{"compound": "trigonal SrCdS2O8", "space_group": "No. 164", "method": "r²SCAN", "lowest zone-center optical phonon frequency (negative if imaginary) [1/cm]": -62.89}